DFT results

- CoSi2 (space group Fm-3m), randomly placed interstitial C atoms, 12.1 per 100 lattice sites, begun on the site that a DFT search chose, atoms at rest, averaged over directions: LDA + Kubo-Greenwood on PBEsol geometries (remark: not checked against measurements; the interstitials may not be on their most stable site; another site could change it twofold or more; the lattice partly rebuilt itself on relaxing; some light atoms bonded to each other; not fully relaxed) ρ_0 140 micro-ohm cm, concentration-normalised residual resistivity of the defects 12 μΩ cm per % of sites
- zinc-blende indium phosphide (space group #216), In-site vanadium, neutral charge state, spin moment 2 μ_B, defect density 1×10²⁰ cm⁻³: PBEsol (partly with r²SCAN force constants) + T-matrix and Boltzmann transport (remark: the same calculation in r2SCAN missed its lab check; leaves out scattering by the defect's spin or reorientation) average phonon-defect scattering rate at 0.5 THz due to the mass difference only 0.018 ns⁻¹, average phonon-defect scattering rate at 1 THz due to the mass difference only 0.36 ns⁻¹, average phonon-defect scattering rate at 1.5 THz due to the mass difference only 3.2 ns⁻¹, average phonon-defect scattering rate at 2 THz due to the mass difference only 22 ns⁻¹, average phonon-defect scattering rate at 3 THz due to the mass difference only 30 ns⁻¹
- substitutional Br impurity at a lattice site 2.2 Å beneath the (111) surface of Rh: RPBE on rescaled rev-vdW-DF2 geometries (remark: the same calculation in rev-vdW-DF2 missed its lab check on pure metals) substitution energy ΔE_sub (Br source: HBr gas minus 0.5 H2, Rh sink: solid Rh) 3.52 eV, E_seg (vs. equivalent site 4.3 Å deep, negative when this site is preferred) -0.16 eV
- InGaZnO4 (R3m) with H on 6.25% of the O sites (3.1×10²¹ cm⁻³), crystal with Ga and Zn in separate layers, periodic array of neutral dopants, site beside 1 Ga and 3 Zn, at the undoped r2SCAN lattice, no spin-orbit coupling: LAK on r²SCAN geometries (remark: the same calculation in HSE06 missed its lab check) rigid-band blue shift of the absorption edge of the undoped host at the same electron density 1.960 eV, electron effective mass from the plasma frequency (undoped host, rigid bands, same n) 0.646 m₀, ħω_p (unscreened, undoped host in the RBA, equal electron density) 2.56 eV
- amorphous phase of InGaZnO4 (3 K/ps quench), Zn atom (neighbours O at 1.95, 2.00, 2.02 and 2.12 Å; nearest metal Zn at 2.80 Å; 1.88 Å from the defect) at an O vacancy (charge +1; the missing O was bonded to 1 In, 1 Ga and 2 Zn; nearest metals Ga at 1.8 Å, Zn at 1.9 Å, In at 2.5 Å, Zn at 2.8 Å and Ga at 3.6 Å): LAK on r²SCAN geometries (remark: not checked against measurements; a learned potential made the glass; it may ionize in a larger cell; the isotropic part lacks core polarization; this form is never the stable one in HSE06) isotropic HFCC of ⁶⁷Zn 35.5 MHz, ⁶⁷Zn hyperfine tensor eigenvalue closest to zero 31.0 MHz, ⁶⁷Zn hyperfine principal value (intermediate in magnitude) 34.3 MHz, ⁶⁷Zn HFC tensor principal value of greatest magnitude 41.0 MHz
- amorphous SiO2 with a methylated surface, used as a model of SiOCH, having 2.8 Si-CH3 and 1.4 OH per square nanometer, trimethylaluminium adsorbed, simulation cell cross-section 1.45 nm²: r²SCAN+rVV10 (remark: one patch of a glass that a learned potential made; the slab may have a lower form) Δμ_z of the cell on adsorption, with z along the outward normal and positive meaning positive end outward -0.36 e Å, zero-point correction to the adsorption energy, ΔE_ZPE 0.07 eV, ΔS_ads (harmonic, 250 °C, 1 bar) -185 J/(mol K)
- a free-standing (010) film of 6 cation layers cut from monoclinic (P21/c) HfO2, with 2 × (O added as a peroxide) on each face per 26 Å² cell: r²SCAN+rVV10 (remark: not checked against measurements) magnitude of the cation off-centring relative to the anions, parallel to the surface, at the centre of the film 0.058 Å, out-of-plane polar displacement of cations relative to anions at the film centre (magnitude) 0.000 Å
- gas-phase reaction SbFCl2⁻ → SbFCl + Cl⁻: ωB97M-V//ωB97X-D3(BJ) (remark: not checked against measurements) energy change on dissociation at 0 K 1.62 eV
- amorphous In2O3, O atom (bonded to 4 In; 2.78 Å from the defect) at an O vacancy (charge +2; the missing O was bonded to 4 In; nearest metals In at 2.2 Å, In at 2.5 Å, In at 2.9 Å, In at 3.0 Å and In at 3.6 Å): HSE06 on r²SCAN geometries (remark: such values missed their lab check; a learned potential made the glass; the sign means little, as η is near 1) ¹⁷O quadrupolar coupling constant C_Q -2.77 MHz
- non-crystalline Al2O3 with 7.2 surface OH groups per square nanometer, reaction OH* + BuCCH → C6H9* + H2O (BuCCH = 1-hexyne), simulation cell cross-section 1.11 nm²: optB88-vdW//r²SCAN+rVV10 (remark: r2SCAN+rVV10 missed its lab check on barriers; one patch of a glass that a learned potential made; the slab has a lower form) transition-state level, with the zero of energy at the separated reactants 0.33 eV
- Pt in place of one Al atom 1.1 Å below the Al-terminated Al3Ti(110) surface: BEEF-vdW on rescaled rev-vdW-DF2 geometries (remark: the same calculation in rev-vdW-DF2 missed its lab check on pure metals) ΔE_sub (Pt from Pt(s), Al to Al(s)) -0.71 eV, E_seg (vs. equivalent site 4.0 Å deep, negative when this site is preferred) -0.81 eV
- amorphous Ga-Zn oxide (Ga:Zn = 1:2), Zn atom (bonded to 4 O; 3.36 Å from the defect) at interstitial H (charge +1; as a hydroxyl; nearest metals Zn at 2.5 Å, Zn at 2.7 Å, Zn at 2.8 Å, Ga at 2.8 Å and Ga at 3.1 Å): LAK on r²SCAN geometries (remark: such values missed their lab check; a learned potential made the glass; includes a lasting rearrangement of the glass) ⁶⁷Zn quadrupole coupling C_Q (eQV_zz/h) -21.4 MHz